With HSE12, we obtain for a SnGe4Se2Te3(11-20) slab (#160) (6.2 Å thick film) (remark: doubtful: the cell's symmetry or starting geometry may have kept it from a lower structure) a calculated bandgap energy of 1.16 eV.

With DFT (r2SCAN), we obtain for a neutral Ta vacancy defect in TiTaRu6 (#123) (32 atoms per supercell) an average outward displacement of the defect's nearest neighbors of -0.090 Å and a largest host-atom relaxation distance of 0.112 Å.

Calculations on the (100) surface of Pt2NiZn (I4/mmm) (3.9 Å film) with TM yield a calculated bandgap energy of 0.00 eV.

With DFT (PBEsol), we obtain for a (110) film of Mg8La (about 14 Å thick ({100} on the underlying cubic axes), with Cd for the outermost Mg) a D(E) averaged from about 0.2 eV below to about 0.2 eV above EF of 0.532 states/eV per atom.

Calculations on a Ca2Ag(100) slab (#139) (7.3 Å thick film) with DFT (PBEsol) (remark: doubtful) yield a D(E) averaged from about 0.2 eV below to about 0.2 eV above EF of 0.912 states/eV per atom.

Calculations on the (11-20) surface of Al2NP (R3m) (6.9 Å film) with DFT (PBEsol) yield a CBM depth below vacuum of 3.95 eV.

With SevenNet-0 (machine-learned potential), we obtain for Ba3In2O4S2 (#139) a K0 of 70 GPa.

Calculations on a neutral Ni vacancy in Ni3Bi2Se2 (I213) (28-atom cell) with DFT-LDA yield a D(E) averaged from about 0.4 eV below to about 0.4 eV above EF of 0.406 states/eV per atom.

Calculations on Sn7Ge3Si4 (#8) with hybrid DFT (HSE06) yield a D(E) averaged from about 0.4 eV below to about 0.4 eV above EF of 0.097 states/eV per atom.

Calculations on a Rb2PdH2(001) slab (#139) (19.0 Å thick film) with AM05 yield an E_vac − E_VBM of 1.54 eV.

With hybrid DFT (HSE06), we obtain for Al2GeTe (#122) (remark: doubtful) an average electron effective mass of 0.33 mₑ.

With HISS, we obtain for a (001) film of HfZrCuSi4 (about 7 Å thick (on the ordered crystal's own axes), with Au for the outermost Cu) (remark: doubtful) a D(E) averaged from about 0.2 eV below to about 0.2 eV above EF of 0.416 states/eV per atom.